TM gives BiMgPSr₂ (space group P4/mmm) a volume of 32.1 Å³/atom.